Computed values

Formula	Space group	Case	Theory	DOS within ~0.4 eV of EF [states/eV per atom]
tetragonal W3B2	P4/mbm, #127	neutral boron vacancy, supercell of 30 atoms	GGA-PBEsol	0.443